Calculated properties

We ran r2SCAN on Zr₂PN in P6₃/mmc and found that its real part of the dielectric constant at a wavelength of 633 nm is 0.13 and its imaginary part of the dielectric function at 633 nm is 19.
We ran HSE06 on SnLu₂Cl₂ in P-3m1 and found that its theoretical band gap is 0.00 eV.